First-principles data

compound, symmetry, theory, calculated band gap [eV]
La5Si4, Pnma, r2SCAN meta-GGA, 0.0
ScIrH6, R-3m, r2SCAN meta-GGA, 1.0
Mg2FeRu(P2O7)2, P-1, r²SCAN+rVV10, 0.8
CsCuTe, P4/nmm, HSE06+D3, 1.1
Sr8Bi3SbO18, P-1, HSE06 hybrid DFT, 2.1
Pb2PtSn3O12, Cmmm, HSE06 hybrid DFT, 1.3
ZnInAsTe, Pmn2_1, HSE06 hybrid DFT, 1.2
TlGaO2(OH)2, Pmn21, HSE06+D3, 2.5